DFT results

| formula | symmetry | case | theory | remark | surface energy per unit area [J m⁻²] |
|---|---|---|---|---|---|
| Mg2CdAs2 | P63mc | (20-21) surface | r2SCAN meta-GGA | perhaps lowered by a distortion | 0.60 |
| La$_{5}$Si$_{3}$(1 1 2) | I4/mcm, no. 140 | - | r2SCAN meta-GGA | - | 0.87 |
| InBiO$_{4}$(1 1 0) | P2/c, no. 13 | - | r2SCAN meta-GGA | - | 0.97 |
| PtK$_{2}$C$_{2}$(10$\bar{1}$0) | P$\bar{3}$m1, no. 164 | - | r2SCAN meta-GGA | - | 0.28 |
| Ti3Ta18Nb3Hg5Cd | Cmm2 | (001) surface | r2SCAN meta-GGA | - | 0.85 |
| ordered Mg$_{0.75}$Zn$_{0.25}$S(2 1 1) | P$\bar{4}$3m, no. 215 | - | r2SCAN meta-GGA | - | 0.89 |
| Ti$_{2}$Sr$_{2}$BaO$_{7}$(1 1 0) | I4/mmm, no. 139 | - | r2SCAN meta-GGA | - | 1.06 |
| Pt$_{2}$CsGe$_{2}$(0 0 1) | I4/mmm, no. 139 | - | r2SCAN meta-GGA | - | 0.31 |
| Fe$_{14}$Ca$_{4}$O$_{25}$(11$\bar{2}$3) | R32, no. 155 | - | r²SCAN+U | - | 1.29 |
| IrPd$_{3}$Te$_{4}$(01$\bar{1}$3) | P$\bar{3}$m1, no. 164 | - | r2SCAN meta-GGA | - | 0.49 |
| BaZr4N6 | P21/m | (001) surface | r2SCAN meta-GGA | - | 0.75 |
| Sn$_{2}$Rb$_{2}$O$_{3}$(0001) | R$\bar{3}$m, no. 166 | - | r2SCAN meta-GGA | - | 0.25 |
| RuPtP$_{8}$F$_{24}$(12$\bar{3}$2) | R3m, no. 160 | - | r²SCAN+rVV10 | - | 0.10 |
| PdHf(0 1 0) | Cmcm, no. 63 | - | r2SCAN meta-GGA | - | 1.72 |
| Na$_{3}$SbO(0 1 0) | Cm, no. 8 | - | r²SCAN+rVV10 | - | 0.51 |
| Ag$_{31}$TlS$_{16}$(1 0 0) | Imm2, no. 44 | - | r2SCAN meta-GGA | - | 0.32 |
| Al$_{3}$OsLu$_{2}$(01$\bar{1}$2) | R$\bar{3}$m, no. 166 | - | r2SCAN meta-GGA | - | 1.71 |
| Sn$_{4}$CuPt$_{3}$(10$\bar{1}$0) | P$\bar{3}$m1, no. 164 | - | r2SCAN meta-GGA | - | 0.97 |
| LiFeIr2 | Fm-3m | (110) surface | r2SCAN meta-GGA | - | 2.19 |
| Ba$_{3}$KSbTe$_{2}$(2 2 $\bar{1}$) | Cc, no. 9 | - | r²SCAN+rVV10 | perhaps lowered by a distortion | 0.58 |
| Ba2Mg2Pd3Ag12 | R-3m | (10-11) surface | r2SCAN meta-GGA | - | 0.86 |
| Tm2Te3 | Fddd | (001) surface | r2SCAN meta-GGA | - | 0.41 |
| Ga$_{2}$Zr(20$\bar{2}$1) | P6$_{3}$/mmc, no. 194 | - | r2SCAN meta-GGA | - | 1.42 |
| Ru$_{3}$Mn$_{2}$Si(1 1 0) | Immm, no. 71 | - | r2SCAN meta-GGA | - | 2.67 |
| AlMnSi$_{2}$(0 0 1) | P4/nmm, no. 129 | NSP calculation | r2SCAN meta-GGA | - | 0.18 |
| MgNiPt5Au3 | C2/m | (001) surface | r2SCAN meta-GGA | - | 0.87 |
| CdLi$_{4}$Te$_{3}$(1 1 1) | C222$_{1}$, no. 20 | - | r²SCAN+rVV10 | - | 0.38 |
| TiKO$_{2}$(10$\bar{1}$4) | R$\bar{3}$m, no. 166 | - | r2SCAN meta-GGA | - | 0.47 |
| Rh$_{6}$La$_{7}$(11$\bar{2}$0) | P6$_{3}$/m, no. 176 | - | r2SCAN meta-GGA | - | 0.94 |
| Sc$_{10}$K$_{3}$S$_{15}$(0 0 1) | C2/m, no. 12 | - | r2SCAN meta-GGA | - | 0.31 |
| Gd2FeSbO7 | Imma | (011) surface | r²SCAN+U | may be polar | 1.27 |
| ReTe$_{3}$(1 1 0) | Im$\bar{3}$, no. 204 | - | r²SCAN+rVV10 | - | 0.54 |